- Cu2Co (No. 11): PBEsol (remark: not the ground state) mean bond length between the Co site and its 12 nearest neighbours 2.488 Å
- Cu11Co (No. 12): r2SCAN mean bond length between the Co site and its 12 nearest neighbours 2.533 Å
- Co5MoTaW (No. 8): PBEsol mean bond length between the Co site and its 12 nearest neighbours 2.574 Å
- Cu5CoPt4 (No. 12): r2SCAN mean bond length between the Co site and its 12 nearest neighbours 2.648 Å